Crystal; Space group; Case; Method; Remark; Formation energy [eV]
monoclinic Mo1 S3 Ta1 Te1; Pm; neutral Ta vacancy (4-fold site), 24-atom cell, from the pure elements; rVV10; -; 3.0
tetragonal As3 Ca2 Mn1 Ni4; P4̄m2; neutral H at an interstitial site, 30-atom cell, from the pure elements; SOGGA11; "not the ground state; doubtful: it includes the strain energy of another functional's geometry"; 0.0
monoclinic C2 Mo2 Nb1 W1; P2₁; neutral H at an interstitial site, 24-atom cell, from the pure elements; r2SCAN+rVV10; -; 0.1
tetragonal Ni3 Pt1 Sb4 Sr2; P4̄m2; neutral Sb-on-Ni antisite defect (5-fold site), 30-atom cell, from the pure elements; WC; doubtful: it includes the strain energy of another functional's geometry; 1.3
TaZn7; Fm-3m; neutral Ta-on-Zn antisite (next to 12 Zn), 32-atom cell, Ta-rich; PBEsol; doubtful; -0.3
HfIr3B4; P63/m; neutral Hf-on-Ir antisite, 32-atom cell, from the pure elements; SevenNet-l3i5 (machine-learned potential); -; -0.4
tetragonal Ag1 Au2 Mg2 Sc2 Zn1; P4̄m2; neutral Au-on-Zn antisite defect, 32-atom cell, from the pure elements; PET-MAD-S 1.6 (machine-learned potential); -; -0.8
orthorhombic Au1 K3 Sn4; Pmmn; neutral Au vacancy, 32-atom cell, from the pure elements; HSE06; doubtful: it includes the strain energy of another functional's geometry; 1.5